Calculated properties

- hexagonal YMg₅ in P6/mmm, hexagonal: r2SCAN meta-GGA resistivity times mean free path along worst axis 18.5 ×10⁻¹⁶ Ω m²
- triclinic Ag₂RhV₂S₆ in P1̄, triclinic: r2SCAN meta-GGA distance to the next valence band of its spin 0.16 eV
- BaSr2CoF8 in P2/m: r2SCAN+U largest spin moment within a sphere 2.66 μB
- O3-type NaCrS₂: HSE06 hybrid DFT computed least direct gap 2.83 eV
- cubic BaInBi₄ in F4̄3m, cubic: r2SCAN+rVV10 colour CIELAB (L*) 84, colour CIELAB (a*) -4, colour CIELAB (b*) 4, colour CIELAB (C*) 5
- orthorhombic Li₂AgCuS₂ in Ibam, orthorhombic: r2SCAN + spin-orbit coupling valence spin splitting 0.00 meV, valence spin splitting coefficient α 0.00 eV Å, conduction spin splitting 0.00 meV, conduction spin splitting coefficient α 0.00 eV Å
- rhombohedral Cs₃Sc₂Cl₉ in R3̄c, rhombohedral: r2SCAN+rVV10 quadrupole coupling size (Sc) 5.62 MHz, highest NQR line (Sc) 1.20 MHz
- monoclinic AlSe in C2/m, monoclinic: r2SCAN+rVV10 energy above hull 71 meV/atom, cohesive energy 3.98 eV/atom, density 3.36 g/cm³